{"compound": "pristine surface of amorphous Al2O3", "system": "surface Al atom (bonded to 3 O, and to O of the adsorbate; 0.1 Å below the adsorbate-free surface's top heavy atom) beside reacted acetic acid (split into C2H3O2 (on Al) and H (on O)), coverage 0.90 per nm²", "method": "HSE06 ΔSCF on r2SCAN+rVV10 geometries", "remark": "one small patch, and a learned potential made the glass; other products may be lower", "ΔE_B(Al 2p3/2) relative to the substrate line [eV]": -0.17}
{"compound": "AlN(0001) with 3/4 ML of F (1 ML = one per top-layer Al atom)", "system": "surface Al atom (bonded to 3 N and F; 1.8 Å below the adsorbate-free surface's top heavy atom; one of 2 alike) beside intact adsorbed PH3, coverage 1.00 per nm²", "method": "PBEsol ΔSCF on r2SCAN+rVV10 geometries", "remark": "its lab check passed, but had no case like this; the slab has an unscreened polarization field; the slab's own field lowers the top's lines by roughly 0.55 eV against the substrate's; a bond of the surface opens", "ΔE_B(Al 2p3/2) relative to the substrate line [eV]": 0.86}